Computed values

According to DFT-LDA, trigonal Sc3Zn2Ga (P-3m1) has a density of states within about 0.2 eV of the Fermi level of 0.823 states/eV per atom.

At the r²SCAN level, brookite TiO2 (Pbca) (+6.75% shear strain between [100] and [001]) shows a theoretical smallest direct gap of 2.760 eV. Experimentally, unstrained TiO2 (brookite, Pbca) has a band gap of 3.1 eV.